DFT results

Crystal & Symmetry & System & Theory & Remark & ΔHf [eV atom⁻¹] & experiment \\
\hline
PbCdS2 & No. 160 & - & revPBE & doubtful: it includes the strain energy of another functional's geometry & -0.50 & - \\
In3GaAsSb3 & No. 25 & - & SCAN & doubtful: it includes the strain energy of another functional's geometry & -0.18 & - \\
SnGeP2 & No. 160 & - & r2SCAN+rVV10 & doubtful: it includes the strain energy of another functional's geometry & 0.07 & - \\
hexagonal germanium dioxide & - & - & PBEsol & - & -1.70 & formation enthalpy = -551 kJ/mol (hexagonal, 298 K) \\
Sr3HfTi2O9 & No. 123 & - & LDA & doubtful: it includes the strain energy of another functional's geometry & -3.60 & - \\
MnFe3Pt2Pd2 & Pmmm & - & AM05 & doubtful: it includes the strain energy of another functional's geometry & -0.04 & - \\
HfSn3S8 & No. 166 & - & WC & - & -0.74 & - \\
CsKPdF6 & No. 216 & - & PBEsol & - & -2.10 & - \\
Sc3YN & No. 221 & - & PBEsol & - & -0.61 & - \\
GaSBr & No. 59 & - & PBE & doubtful: it includes the strain energy of another functional's geometry & -0.72 & - \\
Li4Rh2MgPb & R3m & - & MACE-MPA-0 (machine-learned potential) & - & -0.28 & - \\
ZnSn2O3 & - & two-dimensional (2D) nanosheet & MACE-MPA-0 (machine-learned potential) & - & -1.31 & - \\